Relaxed structures from a DFT study of S on Te's site at the Te core of the 30° Shockley partial in ZnTe (F-43m)

They can include metastable forms and reference structures, such as a clean host or a free molecule. Learned potentials proposed many of the starting structures, and made any amorphous part.

The defect in the dipole's cell (STe287Zn288, charge +1, net moment 1 μB), relaxed in r2SCAN:
576
Lattice="23.1802 -21.2111 1.0321 21.8721 21.2111 -1.1864 0 0 17.2967" pbc="T T T"
Zn 14.386 10.987 -0.456
Zn 29.386 11.075 -0.52
Te 29.384 13.704 -0.478
Te 16.912 6.572 -0.395
Zn 19.412 7.466 -0.352
Zn 26.923 7.532 -0.41
Te 19.406 10.12 -0.384
Te 26.905 10.167 -0.428
Zn 21.904 11.016 -0.376
Te 14.417 13.656 -0.447
Te 21.927 13.666 -0.352
Zn 16.93 14.529 -0.368
Zn 24.426 14.569 -0.38
Zn 24.514 3.981 -0.266
Te 24.449 6.622 -0.349
Te 24.477 17.213 -0.307
Zn 19.51 18.088 -0.265
Te 27.243 -0.452 -0.053
Zn 22.239 0.438 -0.071
Zn 29.673 0.507 -0.072
Zn 14.721 0.408 0.047
Te 24.944 -3.977 0.124
Zn 19.911 -3.103 0.118
Te 17.437 -3.997 0.19
Zn 27.436 -3.105 0.151
Te 32.585 -3.914 0.277
Te 15.017 -7.533 0.363
Zn 32.567 -6.609 0.371
Zn 12.479 -3.205 0.482
Zn 10 -6.627 0.628
Zn 35.126 -3.14 0.648
Te 9.983 -3.997 0.738
Te 40.17 -4.021 0.741
Zn 5.102 -3.087 0.824
Te 12.429 -0.628 0.841
Te 42.829 -0.464 0.898
Te 35.366 -0.45 0.944
Te 5.263 -0.441 0.973
Zn 40.368 0.45 0.955
Zn 2.79 0.459 1.047
Zn 10.009 0.37 1.162
Te 40.555 3.093 1.177
Zn 5.516 3.958 1.286
Zn 35.691 4.102 1.331
Te 10.518 2.999 1.428
Te 35.674 6.712 1.408
Zn 33.174 0.734 1.541
Zn 8.087 7.487 1.465
Te 33.181 3.292 1.596
Zn 30.649 7.586 1.611
Te 30.644 10.204 1.624
Zn 13.096 3.817 1.691
Te 13.108 6.511 1.656
Te 28.188 6.651 1.746
Te 15.634 10.09 1.715
Zn 25.657 11.058 1.741
Zn 28.172 14.621 1.701
Zn 28.224 4.021 1.821
Te 20.694 6.605 1.817
Zn 15.616 7.418 1.751
Zn 23.182 7.503 1.809
Te 23.167 10.148 1.783
Zn 18.138 10.983 1.773
Te 18.172 13.644 1.794
Te 25.677 13.701 1.771
Zn 20.676 14.54 1.814
Te 18.278 3.059 1.87
Te 25.78 3.087 1.905
Zn 20.761 3.959 1.899
Te 20.734 17.192 1.886
Zn 23.241 18.1 1.867
Te 23.507 -0.453 2.11
Te 30.972 -0.438 2.118
Zn 18.539 0.422 2.112
Zn 25.968 0.45 2.088
Te 16.096 -0.492 2.176
Te 26.159 -18.105 2.276
Zn 21.189 -17.212 2.307
Te 21.181 -3.981 2.288
Te 28.736 -3.967 2.34
Zn 23.663 -3.099 2.27
Te 21.251 -14.568 2.389
Te 28.752 -14.591 2.399
Zn 23.757 -13.681 2.368
Te 23.776 -11.03 2.397
Zn 26.281 -10.158 2.413
Zn 18.786 -10.146 2.439
Te 18.756 -7.509 2.425
Te 26.272 -7.5 2.382
Zn 21.245 -6.626 2.37
Zn 28.776 -6.636 2.432
Zn 16.189 -3.134 2.363
Zn 31.244 -3.118 2.388
Zn 16.309 -13.653 2.478
Te 31.294 -11.055 2.495
Te 16.291 -11.028 2.52
Zn 33.806 -10.194 2.604
Te 33.824 -7.51 2.556
Zn 13.788 -6.742 2.57
Te 13.769 -4.141 2.566
Zn 11.273 -10.154 2.688
Te 11.27 -7.535 2.739
Zn 36.345 -6.675 2.742
Te 36.398 -4 2.813
Zn 38.935 -3.132 2.908
Zn 8.8 -2.88 2.906
Te 6.341 -3.945 2.967
S 8.835 -0.482 3.032
Te 39.099 -0.468 3.102
Zn 6.637 0.366 3.133
Zn 36.67 0.506 3.131
Zn 44.082 0.452 3.072
Te 1.493 -0.455 3.166
Te 6.783 3.037 3.429
Zn 39.357 4.012 3.355
Te 36.849 3.127 3.466
Zn 9.309 3.939 3.594
Te 9.339 6.595 3.638
Zn 34.423 7.582 3.594
Zn 31.884 4.132 3.779
Te 31.92 6.735 3.758
Zn 11.863 7.428 3.8
Te 11.878 10.11 3.75
Zn 29.385 11.074 3.799
Te 29.386 13.7 3.843
Te 14.473 3.007 3.898
Te 16.914 6.574 3.927
Zn 26.923 7.53 3.912
Te 19.404 10.119 3.939
Te 26.904 10.165 3.894
Zn 14.384 10.983 3.867
Zn 21.901 11.014 3.946
Te 14.416 13.652 3.877
Zn 24.418 14.563 3.941
Te 29.487 3.126 3.99
Zn 16.968 3.92 4.002
Te 24.448 6.621 3.973
Zn 19.412 7.466 3.97
Te 21.921 13.662 3.97
Zn 16.929 14.527 3.956
Te 24.46 17.206 4.014
Te 22.044 3.079 4.078
Zn 24.513 3.981 4.056
Zn 19.509 18.087 4.059
Te 12.396 -0.654 4.293
Te 19.791 -0.461 4.289
Te 27.241 -0.451 4.272
Zn 14.793 0.392 4.304
Zn 22.25 0.44 4.261
Zn 29.672 0.507 4.253
Zn 24.924 -17.215 4.446
Te 24.942 -3.975 4.449
Zn 19.922 -3.103 4.448
Te 22.408 -18.112 4.459
Te 24.995 -14.565 4.525
Te 22.504 -7.502 4.537
Zn 25 -6.628 4.534
Te 17.453 -4.002 4.526
Zn 27.433 -3.102 4.476
Te 17.52 -14.564 4.628
Zn 20.021 -13.675 4.561
Zn 27.514 -13.698 4.56
Te 20.026 -11.032 4.596
Te 27.537 -11.037 4.58
Zn 22.524 -10.15 4.559
Te 30.057 -7.499 4.61
Zn 17.504 -6.638 4.597
Te 32.584 -3.917 4.602
Zn 15.047 -10.183 4.709
Zn 30.051 -10.176 4.656
Te 15.034 -7.565 4.729
Zn 32.565 -6.614 4.695
Zn 12.502 -3.221 4.716
Te 12.534 -11.01 4.834
Zn 10.001 -6.623 4.897
Te 9.992 -3.998 4.968
Zn 35.125 -3.142 4.973
Te 40.17 -4.023 5.065
Zn 5.083 -3.095 5.147
Zn 10.007 0.245 5.061
Te 5.216 -0.454 5.225
Te 42.831 -0.465 5.225
Te 35.366 -0.451 5.27
Zn 40.37 0.449 5.282
Zn 2.763 0.459 5.319
Te 40.553 3.093 5.502
Zn 5.534 3.942 5.598
Te 10.577 2.913 5.695
Zn 35.69 4.101 5.657
Te 35.674 6.711 5.734
Zn 8.108 7.442 5.819
Zn 33.173 0.733 5.866
Te 33.18 3.292 5.922
Zn 30.65 7.593 5.935
Te 30.647 10.213 5.947
Zn 13.113 3.802 6.01
Te 13.118 6.503 5.977
Te 15.637 10.091 6.038
Zn 28.14 14.577 6.024
Zn 28.224 4.025 6.146
Te 20.693 6.602 6.14
Te 28.19 6.655 6.07
Zn 15.619 7.42 6.075
Zn 23.18 7.495 6.133
Te 23.158 10.138 6.106
Zn 18.14 10.986 6.098
Zn 25.647 11.037 6.065
Te 18.173 13.646 6.118
Te 25.652 13.674 6.093
Zn 20.678 14.542 6.138
Te 18.277 3.064 6.192
Te 25.78 3.09 6.229
Zn 20.759 3.955 6.222
Te 20.737 17.195 6.212
Zn 23.245 18.106 6.192
Te 23.511 -0.451 6.442
Te 30.971 -0.438 6.443
Zn 18.499 0.424 6.419
Zn 25.971 0.453 6.416
Te 16.047 -0.476 6.485
Te 26.165 -18.109 6.595
Zn 21.186 -17.212 6.631
Te 21.183 -3.979 6.622
Zn 23.665 -3.097 6.599
Te 21.248 -14.567 6.714
Te 28.76 -14.604 6.714
Zn 23.754 -13.68 6.69
Te 23.773 -11.029 6.72
Zn 26.278 -10.155 6.733
Te 26.27 -7.497 6.705
Zn 21.246 -6.624 6.7
Te 28.735 -3.965 6.664
Zn 16.171 -3.114 6.67
Zn 31.244 -3.117 6.712
Zn 16.311 -13.66 6.811
Te 31.301 -11.086 6.828
Zn 18.786 -10.144 6.768
Te 18.758 -7.507 6.76
Zn 28.774 -6.633 6.752
Te 16.296 -11.036 6.862
Zn 33.804 -10.2 6.927
Te 33.823 -7.515 6.879
Zn 13.76 -6.671 6.882
Te 13.73 -4.059 6.873
Zn 11.27 -10.118 7.007
Te 11.251 -7.494 7.052
Zn 36.344 -6.678 7.065
Te 36.398 -4.002 7.136
Zn 8.766 -3.058 7.15
Zn 38.935 -3.134 7.232
Te 6.292 -4.011 7.282
Te 8.915 -0.483 7.295
Te 39.099 -0.469 7.428
Zn 6.501 0.389 7.39
Zn 44.1 0.447 7.395
Te 1.516 -0.45 7.485
Zn 36.671 0.506 7.457
Zn 39.357 4.011 7.682
Te 6.764 3.047 7.762
Te 36.849 3.128 7.791
Zn 9.358 3.751 7.894
Zn 34.422 7.593 7.915
Te 9.364 6.483 7.971
Zn 31.884 4.136 8.103
Te 31.92 6.74 8.082
Zn 11.855 7.419 8.112
Te 11.876 10.103 8.071
Zn 29.387 11.075 8.125
Te 14.481 3.008 8.232
Te 16.924 6.582 8.25
Zn 26.923 7.53 8.237
Te 26.906 10.164 8.219
Zn 14.383 10.982 8.188
Te 14.416 13.653 8.2
Te 29.39 13.7 8.166
Te 29.487 3.128 8.314
Zn 16.96 3.925 8.323
Te 24.449 6.621 8.298
Zn 19.419 7.471 8.293
Te 19.408 10.124 8.263
Zn 21.905 11.017 8.271
Te 21.923 13.666 8.295
Zn 16.929 14.529 8.279
Zn 24.419 14.567 8.266
Te 24.466 17.211 8.34
Te 22.042 3.08 8.402
Zn 24.511 3.981 8.381
Zn 19.512 18.088 8.384
Te 12.335 -0.56 8.496
Te 19.766 -0.454 8.604
Te 27.241 -0.449 8.601
Zn 14.729 0.349 8.647
Zn 22.232 0.44 8.582
Zn 29.672 0.509 8.579
Te 22.409 -18.114 8.779
Zn 24.924 -17.217 8.76
Te 24.994 -14.566 8.844
Te 17.433 -3.984 8.846
Te 24.942 -3.974 8.777
Zn 19.907 -3.096 8.771
Zn 27.434 -3.102 8.801
Zn 20.022 -13.674 8.887
Zn 27.51 -13.696 8.865
Te 20.027 -11.031 8.925
Te 27.537 -11.034 8.895
Zn 22.525 -10.148 8.885
Te 22.504 -7.5 8.866
Te 30.057 -7.493 8.928
Zn 17.492 -6.621 8.92
Zn 25 -6.627 8.859
Te 32.585 -3.916 8.925
Te 17.522 -14.564 8.96
Zn 15.037 -10.151 9.031
Zn 30.049 -10.166 8.965
Te 15.012 -7.527 9.041
Zn 32.567 -6.612 9.016
Zn 12.473 -3.08 9.037
Te 12.53 -10.997 9.15
Zn 10.006 -6.604 9.246
Te 9.989 -3.991 9.308
Zn 35.126 -3.142 9.296
Te 40.171 -4.022 9.39
Zn 5.094 -3.091 9.465
Te 42.84 -0.464 9.549
Te 35.367 -0.45 9.595
Te 5.222 -0.443 9.573
Zn 40.376 0.446 9.604
Zn 2.766 0.457 9.664
Te 40.557 3.09 9.825
Zn 5.51 3.984 9.895
Zn 35.691 4.109 9.98
Te 35.672 6.72 10.057
Zn 8.105 7.465 10.083
Zn 33.176 0.737 10.191
Te 10.683 2.976 10.157
Te 33.182 3.296 10.246
Zn 13.166 3.905 10.33
Te 13.149 6.574 10.302
Zn 30.65 7.592 10.26
Te 30.647 10.212 10.273
Zn 28.153 14.588 10.341
Te 28.189 6.654 10.396
Zn 15.651 7.456 10.395
Te 15.65 10.119 10.363
Te 23.164 10.144 10.431
Zn 18.153 11.001 10.421
Zn 25.652 11.045 10.388
Te 18.179 13.658 10.443
Te 25.662 13.685 10.417
Te 18.279 3.072 10.517
Zn 20.761 3.961 10.547
Zn 28.222 4.023 10.471
Te 20.697 6.608 10.465
Zn 23.183 7.5 10.457
Zn 20.684 14.549 10.463
Te 20.742 17.2 10.538
Zn 23.249 18.109 10.517
Zn 11.153 0.319 10.607
Te 25.777 3.089 10.555
Zn 25.959 0.452 10.74
Te 16.052 -0.467 10.819
Te 23.495 -0.45 10.766
Te 30.975 -0.436 10.767
Zn 18.503 0.433 10.752
Te 26.158 -18.104 10.916
Te 21.172 -3.974 10.945
Zn 23.657 -3.096 10.923
Zn 21.189 -17.214 10.952
Te 21.253 -14.569 11.036
Te 28.752 -14.571 11.03
Zn 23.758 -13.681 11.011
Te 23.777 -11.03 11.042
Te 26.274 -7.498 11.027
Zn 21.24 -6.62 11.023
Te 28.738 -3.965 10.987
Zn 16.169 -3.102 11.007
Zn 31.246 -3.116 11.036
Zn 16.307 -13.643 11.135
Te 31.301 -11.069 11.132
Zn 26.282 -10.156 11.052
Zn 18.782 -10.137 11.092
Te 18.749 -7.498 11.081
Zn 28.777 -6.633 11.074
Te 16.286 -11.015 11.185
Zn 33.807 -10.195 11.244
Te 33.826 -7.511 11.202
Zn 13.753 -6.641 11.208
Te 13.713 -4.021 11.174
Zn 11.273 -10.128 11.334
Te 11.258 -7.506 11.382
Zn 36.347 -6.675 11.388
Te 36.4 -4 11.46
Zn 8.8 -3.084 11.521
Te 6.308 -3.99 11.608
Zn 38.938 -3.132 11.557
Zn 44.099 0.449 11.725
Zn 6.445 0.501 11.735
Te 8.871 -0.452 11.778
Te 39.105 -0.468 11.752
Te 1.516 -0.447 11.825
Zn 36.675 0.507 11.779
Zn 39.36 4.011 12.002
Te 6.765 3.127 12.065
Te 36.851 3.129 12.112
Zn 9.341 3.953 12.201
Zn 34.424 7.596 12.242
Te 9.346 6.612 12.278
Zn 31.885 4.138 12.427
Te 31.922 6.742 12.407
Zn 11.869 7.451 12.438
Te 11.882 10.128 12.399
Zn 29.388 11.076 12.45
Te 26.907 10.166 12.543
Zn 14.391 10.994 12.516
Te 14.42 13.662 12.526
Te 29.391 13.703 12.49
Te 14.504 3.061 12.558
Te 29.488 3.129 12.638
Te 16.932 6.6 12.578
Te 24.448 6.621 12.623
Zn 19.428 7.481 12.62
Zn 26.923 7.531 12.562
Te 19.414 10.132 12.589
Zn 21.91 11.023 12.596
Te 21.929 13.671 12.62
Zn 16.934 14.534 12.606
Zn 24.426 14.573 12.59
Te 22.039 3.08 12.729
Zn 16.995 3.949 12.658
Zn 24.509 3.98 12.707
Te 24.476 17.218 12.666
Zn 19.515 18.091 12.71
Te 19.749 -0.451 12.946
Te 27.242 -0.45 12.919
Zn 22.22 0.439 12.914
Zn 29.673 0.51 12.901
Te 12.381 -0.487 12.961
Zn 14.808 0.447 12.963
Te 22.408 -18.112 13.104
Zn 24.921 -17.212 13.081
Te 24.943 -3.976 13.097
Zn 19.902 -3.093 13.099
Zn 27.434 -3.102 13.123
Te 24.996 -14.563 13.168
Zn 20.025 -13.675 13.208
Zn 27.51 -13.685 13.191
Te 20.03 -11.032 13.242
Te 27.538 -11.027 13.221
Zn 22.528 -10.151 13.206
Te 22.507 -7.503 13.184
Zn 17.488 -6.619 13.247
Zn 25.003 -6.63 13.181
Te 17.424 -3.98 13.178
Te 32.586 -3.915 13.249
Te 17.525 -14.565 13.275
Zn 30.052 -10.168 13.283
Te 30.06 -7.493 13.251
Zn 32.568 -6.611 13.34
Zn 12.454 -3.093 13.32
Zn 15.031 -10.128 13.358
Te 14.999 -7.497 13.372
Te 12.53 -10.992 13.482
Zn 10.017 -6.639 13.574
Zn 35.127 -3.141 13.619
Te 10.003 -4.014 13.656
Te 40.175 -4.018 13.715
Zn 5.103 -3.081 13.788
Te 42.843 -0.462 13.879
Te 5.234 -0.428 13.914
Te 35.366 -0.45 13.915
Zn 40.378 0.448 13.931
Zn 10.139 0.429 14.023
Zn 2.767 0.462 14.003
Te 40.557 3.092 14.149
Zn 5.5 3.996 14.222
Zn 35.692 4.103 14.302
Te 10.559 3.051 14.401
Te 35.675 6.713 14.377
Zn 8.091 7.494 14.43
Zn 33.174 0.735 14.513
Te 33.182 3.293 14.569
Zn 13.123 3.854 14.647
Te 13.122 6.54 14.628
Zn 30.651 7.596 14.585
Te 30.649 10.217 14.599
Te 28.191 6.657 14.72
Zn 15.63 7.436 14.723
Te 15.642 10.104 14.689
Zn 18.147 10.993 14.747
Zn 25.652 11.045 14.713
Te 25.663 13.686 14.742
Zn 28.154 14.589 14.667
Zn 28.224 4.026 14.794
Te 20.694 6.604 14.792
Zn 23.182 7.499 14.783
Te 23.163 10.143 14.756
Te 18.178 13.652 14.768
Zn 20.684 14.547 14.788
Zn 23.253 18.11 14.843
Te 18.275 3.067 14.852
Te 25.78 3.09 14.878
Zn 20.761 3.956 14.878
Te 20.745 17.199 14.862
Te 23.507 -0.453 15.082
Te 30.973 -0.438 15.09
Zn 18.465 0.427 15.095
Zn 25.968 0.452 15.061
Te 26.154 -18.099 15.239
Zn 23.663 -3.099 15.243
Te 15.989 -0.464 15.177
Zn 21.191 -17.213 15.278
Zn 23.76 -13.681 15.337
Zn 21.247 -6.625 15.343
Te 21.18 -3.98 15.261
Te 28.737 -3.966 15.31
Zn 16.157 -3.106 15.338
Te 21.254 -14.569 15.36
Te 28.748 -14.563 15.361
Te 23.778 -11.031 15.367
Zn 26.283 -10.158 15.382
Zn 18.789 -10.144 15.41
Te 18.757 -7.506 15.396
Te 26.274 -7.5 15.353
Zn 28.777 -6.634 15.397
Zn 31.246 -3.117 15.359
Zn 16.31 -13.653 15.45
Te 16.294 -11.027 15.491
Te 31.297 -11.048 15.466
Te 33.826 -7.505 15.529
Zn 13.738 -6.596 15.54
Te 13.674 -3.958 15.521
Zn 33.808 -10.187 15.574
Zn 11.275 -10.12 15.667
Te 11.255 -7.493 15.729
Zn 36.347 -6.672 15.714
Te 36.399 -3.998 15.785
Te 6.314 -3.987 15.934
Zn 8.818 -3.116 15.868
Zn 38.936 -3.131 15.88
Te 39.099 -0.467 16.073
Zn 44.108 0.449 16.055
Zn 6.469 0.459 16.097
Zn 36.67 0.507 16.102
Te 8.919 -0.475 16.154
Te 1.529 -0.446 16.162
Zn 39.358 4.011 16.326
Te 6.735 3.1 16.39
Te 36.85 3.128 16.437
Zn 9.282 3.931 16.543
Te 9.335 6.596 16.607
Zn 34.425 7.582 16.562
Te 31.921 6.737 16.729
Te 11.877 10.116 16.723
Zn 31.884 4.133 16.75
Zn 11.858 7.437 16.768
Te 14.447 3.013 16.88
Te 29.488 3.126 16.962
Zn 16.956 3.916 16.982
Te 22.045 3.078 17.053
Te 19.774 -0.461 17.249
Te 22.411 -18.112 17.431
Zn 24.926 -17.214 17.414
Te 24.995 -14.564 17.497
Zn 20.024 -13.676 17.532
Zn 27.511 -13.694 17.532
Zn 22.528 -10.152 17.531
Te 22.507 -7.504 17.508
Zn 25.003 -6.63 17.506
Te 17.523 -14.564 17.598
Te 20.029 -11.033 17.566
Te 27.537 -11.033 17.552
Zn 30.046 -10.159 17.617
Te 30.057 -7.487 17.579
Zn 17.499 -6.634 17.562
Zn 15.041 -10.158 17.661
Te 12.536 -11.009 17.8
